Crystal & Functional & E − E$_{initial}$ [eV] \\
\hline
Si: the Si(001) surface with 1 As, 1 P, 1 Si and 2 H added, structure ffdbc8 & PBEsol & -0.91 \\